At the r2SCAN+rVV10 level, Ba2Pt3AgSb4 [P-4m2, #115] shows an unscreened Drude plasma energy of 3.93 eV, a smallest eigenvalue of the unscreened plasma frequency tensor of 2.68 eV, a position of the lowest plasmon resonance of 12.36 eV, a Q_LSP (−ε′/ε″) at 633 nm of 0.06, a percentage of solar radiation absorbed by an opaque slab of 46 % and a visible light transmittance of a 10 nm film of 42 %.
According to r²SCAN, YCu [Cmcm, #63] has an unscreened Drude plasma energy of 3.75 eV, a smallest eigenvalue of the unscreened plasma frequency tensor of 3.36 eV, a position of the lowest plasmon resonance of 12.44 eV, a Q_LSP (−ε′/ε″) at 633 nm of 0.79, a percentage of solar radiation absorbed by an opaque slab of 38 % and a visible light transmittance of a 10 nm film of 41 %.
According to r2SCAN+rVV10, Zr3SbS8 [R-3m, #166] has an unscreened Drude plasma energy of 1.95 eV, a smallest eigenvalue of the unscreened plasma frequency tensor of 0.36 eV, a position of the lowest plasmon resonance of 0.70 eV, an onset of interband transitions of 1.07 eV, a transparency window width above the plasmon energy of 0.37 eV and a percentage of solar radiation absorbed by an opaque slab of 71 %.
According to r²SCAN, Ca3TaNb2N6 [C2/m] has an unscreened Drude plasma energy of 4.71 eV, a smallest eigenvalue of the unscreened plasma frequency tensor of 3.48 eV, a position of the lowest plasmon resonance of 14.01 eV, a percentage of solar radiation absorbed by an opaque slab of 55 %, a visible light transmittance of a 10 nm film of 58 % and a width of the hyperbolic region of 0.23 eV.
According to r²SCAN, Ni5Ga2Al [I4/mmm, #139] has an unscreened Drude plasma energy of 4.68 eV, a smallest eigenvalue of the unscreened plasma frequency tensor of 4.10 eV, a position of the lowest plasmon resonance of 17.95 eV, a Q_LSP (−ε′/ε″) at 633 nm of 0.50, a percentage of solar radiation absorbed by an opaque slab of 39 % and a visible light transmittance of a 10 nm film of 33 %.
According to r²SCAN, CoIn2 [P4/mmm, #123] has an unscreened Drude plasma energy of 3.89 eV, a smallest eigenvalue of the unscreened plasma frequency tensor of 3.68 eV, a position of the lowest plasmon resonance of 12.38 eV, a percentage of solar radiation absorbed by an opaque slab of 48 %, a visible light transmittance of a 10 nm film of 24 % and a width of the hyperbolic region of 0.00 eV.
According to r²SCAN, CaCu4Ge2 [R-3m, #166] has an unscreened Drude plasma energy of 5.35 eV, a smallest eigenvalue of the unscreened plasma frequency tensor of 2.48 eV, a position of the lowest plasmon resonance of 14.28 eV, a Q_LSP (−ε′/ε″) at 633 nm of 0.63, a percentage of solar radiation absorbed by an opaque slab of 37 % and a visible light transmittance of a 10 nm film of 39 %.
According to r²SCAN, CaPt2GaGe [P4/nmm] has an unscreened Drude plasma energy of 4.17 eV, a smallest eigenvalue of the unscreened plasma frequency tensor of 2.93 eV, a position of the lowest plasmon resonance of 13.74 eV, a Q_LSP (−ε′/ε″) at 633 nm of 0.84, a percentage of solar radiation absorbed by an opaque slab of 33 % and a visible light transmittance of a 10 nm film of 31 %.
According to r2SCAN+rVV10, BaAg2GaSe4 [I222, #23] has an unscreened Drude plasma energy of 2.02 eV, a smallest eigenvalue of the unscreened plasma frequency tensor of 1.78 eV, a position of the lowest plasmon resonance of 13.82 eV, a percentage of solar radiation absorbed by an opaque slab of 76 %, a visible light transmittance of a 10 nm film of 78 % and a width of the hyperbolic region of 0.00 eV.
At the r2SCAN+rVV10 level, BaLaPtTe3 [Cmcm, #63] shows an unscreened Drude plasma energy of 1.95 eV, a smallest eigenvalue of the unscreened plasma frequency tensor of 1.36 eV, a position of the lowest plasmon resonance of 1.31 eV, a transparency window width above the plasmon energy of 0.00 eV, a percentage of solar radiation absorbed by an opaque slab of 68 % and a visible light transmittance of a 10 nm film of 55 %.
According to r²SCAN, CeIr3 [R-3m] has an unscreened Drude plasma energy of 2.32 eV, a smallest eigenvalue of the unscreened plasma frequency tensor of 2.19 eV, a position of the lowest plasmon resonance of 14.17 eV, a Q_LSP (−ε′/ε″) at 633 nm of 0.28, a percentage of solar radiation absorbed by an opaque slab of 33 % and a visible light transmittance of a 10 nm film of 15 %.
At the r²SCAN level, BaCa2Al9 [R-3m, #166] shows an unscreened Drude plasma energy of 4.04 eV, a smallest eigenvalue of the unscreened plasma frequency tensor of 3.97 eV, a position of the lowest plasmon resonance of 12.74 eV, a Q_LSP (−ε′/ε″) at 633 nm of 0.54, a percentage of solar radiation absorbed by an opaque slab of 30 % and a visible light transmittance of a 10 nm film of 19 %.
According to r²SCAN, BaAg2GaAl [Imm2, #44] has an unscreened Drude plasma energy of 4.30 eV, a smallest eigenvalue of the unscreened plasma frequency tensor of 4.08 eV, a position of the lowest plasmon resonance of 9.85 eV, a Q_LSP (−ε′/ε″) at 633 nm of 0.48, a percentage of solar radiation absorbed by an opaque slab of 40 % and a visible light transmittance of a 10 nm film of 25 %.
At the r²SCAN level, Ti2Co2Ag [P4/mbm, #127] shows an unscreened Drude plasma energy of 2.69 eV, a smallest eigenvalue of the unscreened plasma frequency tensor of 2.55 eV, a position of the lowest plasmon resonance of 12.09 eV, a percentage of solar radiation absorbed by an opaque slab of 42 %, a visible light transmittance of a 10 nm film of 18 % and a width of the hyperbolic region of 0.00 eV.
At the r²SCAN level, Ti2WCu [Fm-3m, #225] shows an unscreened Drude plasma energy of 4.50 eV, a position of the lowest plasmon resonance of 15.09 eV, a Q_LSP (−ε′/ε″) at 633 nm of 0.23, a percentage of solar radiation absorbed by an opaque slab of 36 %, a visible light transmittance of a 10 nm film of 20 % and an average interband ε₂ between 800 and 2500 nm of 56.
According to r²SCAN, BaCo2GeP [I4mm, #107] has an unscreened Drude plasma energy of 3.48 eV, a smallest eigenvalue of the unscreened plasma frequency tensor of 2.67 eV, a position of the lowest plasmon resonance of 12.50 eV, a Q_LSP (−ε′/ε″) at 633 nm of 0.09, a percentage of solar radiation absorbed by an opaque slab of 51 % and a visible light transmittance of a 10 nm film of 41 %.
According to r²SCAN, CoSnSb [F-43m] has an unscreened Drude plasma energy of 4.19 eV, a position of the lowest plasmon resonance of 16.74 eV, a percentage of solar radiation absorbed by an opaque slab of 48 %, a visible light transmittance of a 10 nm film of 26 % and an average interband ε₂ between 800 and 2500 nm of 24.
At the r²SCAN level, Au2GaAl [R3m] shows an unscreened Drude plasma energy of 7.81 eV, a smallest eigenvalue of the unscreened plasma frequency tensor of 7.70 eV, a position of the lowest plasmon resonance of 11.75 eV, a Q_LSP (−ε′/ε″) at 633 nm of 1.2, a percentage of solar radiation absorbed by an opaque slab of 21 % and a visible light transmittance of a 10 nm film of 19 %.
According to r²SCAN, CoAl2 [P4/mmm, #123] has an unscreened Drude plasma energy of 5.90 eV, a smallest eigenvalue of the unscreened plasma frequency tensor of 4.70 eV, a position of the lowest plasmon resonance of 17.30 eV, a percentage of solar radiation absorbed by an opaque slab of 48 %, a visible light transmittance of a 10 nm film of 52 % and a width of the hyperbolic region of 0.08 eV.
At the r²SCAN level, GdMgPt [P-62m] shows an unscreened Drude plasma energy of 3.23 eV, a smallest eigenvalue of the unscreened plasma frequency tensor of 2.61 eV, a position of the lowest plasmon resonance of 12.73 eV, a Q_LSP (−ε′/ε″) at 633 nm of 0.18, a percentage of solar radiation absorbed by an opaque slab of 40 % and a visible light transmittance of a 10 nm film of 28 %.
At the r²SCAN level, CaNiGe3 [I4mm, #107] shows an unscreened Drude plasma energy of 4.80 eV, a smallest eigenvalue of the unscreened plasma frequency tensor of 4.24 eV, a position of the lowest plasmon resonance of 15.47 eV, a percentage of solar radiation absorbed by an opaque slab of 39 %, a visible light transmittance of a 10 nm film of 18 % and a width of the hyperbolic region of 0.00 eV.
According to r²SCAN, PdAu6 [R-3m, #166] has an unscreened Drude plasma energy of 7.54 eV, a smallest eigenvalue of the unscreened plasma frequency tensor of 7.04 eV, a Q_LSP (−ε′/ε″) at 633 nm of 0.99, a percentage of solar radiation absorbed by an opaque slab of 25 %, a visible light transmittance of a 10 nm film of 37 % and a width of the hyperbolic region of 0.00 eV.
According to r²SCAN, BaIn4F12 [Im-3m, #229] has an unscreened Drude plasma energy of 2.30 eV, a position of the lowest plasmon resonance of 2.22 eV, a transparency window width above the plasmon energy of 5.25 eV, a Q_LSP (−ε′/ε″) at 633 nm of 4.4, a percentage of solar radiation absorbed by an opaque slab of 36 % and a visible light transmittance of a 10 nm film of 99 %.
At the r²SCAN level, PtCuAl4 [P4/mmm, #123] shows an unscreened Drude plasma energy of 7.62 eV, a smallest eigenvalue of the unscreened plasma frequency tensor of 7.32 eV, a position of the lowest plasmon resonance of 2.56 eV, a transparency window width above the plasmon energy of 0.00 eV, a Q_LSP (−ε′/ε″) at 633 nm of 2.6 and a percentage of solar radiation absorbed by an opaque slab of 24 %.
According to r²SCAN, Ti2W2Mn [I4/mmm, #139] has an unscreened Drude plasma energy of 4.91 eV, a smallest eigenvalue of the unscreened plasma frequency tensor of 3.53 eV, a position of the lowest plasmon resonance of 15.17 eV, a percentage of solar radiation absorbed by an opaque slab of 40 %, a visible light transmittance of a 10 nm film of 20 % and a width of the hyperbolic region of 0.00 eV.
At the r²SCAN level, Pu2C3-type thorium sesquicarbide shows an unscreened Drude plasma energy of 2.23 eV, a position of the lowest plasmon resonance of 15.23 eV, a percentage of solar radiation absorbed by an opaque slab of 49 %, a visible light transmittance of a 10 nm film of 25 % and an average interband ε₂ between 800 and 2500 nm of 30.
According to r²SCAN, Pd6PtAu5 [Immm, #71] has an unscreened Drude plasma energy of 4.60 eV, a smallest eigenvalue of the unscreened plasma frequency tensor of 4.36 eV, a Q_LSP (−ε′/ε″) at 633 nm of 0.60, a percentage of solar radiation absorbed by an opaque slab of 31 %, a visible light transmittance of a 10 nm film of 27 % and a width of the hyperbolic region of 0.00 eV.
According to r²SCAN, InAl2Ge2 [P-3m1, #164] has an unscreened Drude plasma energy of 4.93 eV, a smallest eigenvalue of the unscreened plasma frequency tensor of 4.87 eV, a position of the lowest plasmon resonance of 14.28 eV, a percentage of solar radiation absorbed by an opaque slab of 41 %, a visible light transmittance of a 10 nm film of 10 % and a width of the hyperbolic region of 0.00 eV.
At the r²SCAN level, SrIr2 [Fd-3m] shows an unscreened Drude plasma energy of 3.65 eV, a position of the lowest plasmon resonance of 7.07 eV, a Q_LSP (−ε′/ε″) at 633 nm of 0.39, a percentage of solar radiation absorbed by an opaque slab of 32 %, a visible light transmittance of a 10 nm film of 15 % and an average interband ε₂ between 800 and 2500 nm of 50.
At the r2SCAN+rVV10 level, La6SiAs2Te3 [C2/m] shows an unscreened Drude plasma energy of 3.32 eV, a smallest eigenvalue of the unscreened plasma frequency tensor of 3.05 eV, a position of the lowest plasmon resonance of 14.17 eV, a percentage of solar radiation absorbed by an opaque slab of 67 %, a visible light transmittance of a 10 nm film of 54 % and a width of the hyperbolic region of 0.00 eV.
At the r²SCAN level, ThInH [Cmcm, #63] shows an unscreened Drude plasma energy of 2.78 eV, a smallest eigenvalue of the unscreened plasma frequency tensor of 2.33 eV, a position of the lowest plasmon resonance of 13.26 eV, a Q_LSP (−ε′/ε″) at 633 nm of 0.01, a percentage of solar radiation absorbed by an opaque slab of 43 % and a visible light transmittance of a 10 nm film of 22 %.
At the r²SCAN level, Nb6VCr [I4/mmm, #139] shows an unscreened Drude plasma energy of 5.42 eV, a smallest eigenvalue of the unscreened plasma frequency tensor of 4.42 eV, a position of the lowest plasmon resonance of 11.12 eV, a Q_LSP (−ε′/ε″) at 633 nm of 0.16, a percentage of solar radiation absorbed by an opaque slab of 32 % and a visible light transmittance of a 10 nm film of 17 %.